Computed values

| Formula | Space group | Theory | Result |
|---|---|---|---|
| PtAs2 | Pa-3 | rev-vdW-DF2 | shear modulus (Hill average) 83.86 GPa; Young's modulus (Hill average) 208.8 GPa; elastic constant C11 291.1 GPa; elastic constant C12 59.09 GPa; elastic constant C44 67.35 GPa; Poisson's ratio (Hill average) 0.245 |
| Cd2InC | No. 63 | MACE-MPA-0 (machine-learned potential) | formation energy 0.84 eV per atom |